Simulation summary

Formula; Space group; Case; Method; Remark; Surface energy [J m⁻²]; observed
Pb3S2Se3Sn2; R-3m; (11-20)-oriented surface, film 4.3 angstroms in thickness; SevenNet-0 (machine-learned potential); -; 0.12; -
ScInN2; C2/m; (100) surface, 4.8 Å film; PET-MAD-S 1.6+D3(BJ) (machine-learned potential); -; 2.70; -
delafossite AlAuO2; R-3m; (11-20)-oriented surface, film 7.2 angstroms in thickness; MACE-MPA-0 (machine-learned potential); -; 1.17; -
Nb; Im-3m; (111) surface, 3.8 Å film; DFT-PBEsol; -; 2.72; Nb (Im-3m): mean surface energy = 2.1 J/m² (high temperature, printed temperature unit doubtful)
Ag2In; R-3m; (11-20)-oriented surface, film 6.3 angstroms in thickness; MACE-MPA-0 (machine-learned potential); -; 0.52; -
C2Ge3Si3; P3m1; (11-20)-oriented surface, film 5.0 angstroms in thickness; PET-OMat-S (machine-learned potential); -; 0.61; -
AgAu2Pd; P-6m2; (11-20)-oriented surface, film 7.2 angstroms in thickness; DFT (r2SCAN); doubtful: it includes the strain energy of another functional's geometry; 1.24; -
N4Nb3Ta; Imm2; (100)-oriented surface, film 7.4 angstroms in thickness; DFT-PBEsol; -; 2.93; -